Simulation summary

[r²SCAN ΔSCF] hexagonal lanthana, Hf_La–Zr_La complex, charge 0, on the O site with 4 La at 2.37 to 2.45 Å, atom: O with 1 Hf at 2.08 Å, 1 Zr at 2.18 Å and 2 La at 2.48 to 2.49 Å, 2.1 Å from the defect (remark: such values missed their lab check): ΔEB(O 1s) relative to the same site in the perfect lattice = 0.30 eV, ΔEB(O 1s) relative to the perfect-crystal O site average = 0.43 eV, initial-state contribution to the O 1s core-level shift relative to the same site in the perfect crystal = 0.28 eV, final-state relaxation contribution to the O 1s BE shift from the perfect-lattice value at the same site = 0.02 eV